Computed values

PBEsol predicts that Zr$_4$Si$_4$Te$_2$SeS (I4mm) has an energy of formation of -1.05 eV/atom.
PBEsol predicts that the BaPtGe (001) surface (P2$_1$3) (d$_{slab}$ = 6.7 Å) has an ionization energy of 3.03 eV.